DFT results

substitutional S on the Ni sublattice at the Σ9 (221)/[11̄0] STGB in CsCl-type NiAl, solute on the most highly compressed Ni site, 0.74 nm² of boundary per solute atom
functional: DFT (r2SCAN)
remark: not checked against measurements
impurity segregation energy with respect to a substitutional lattice site in bulk NiAl (negative if bound): -1.13 eV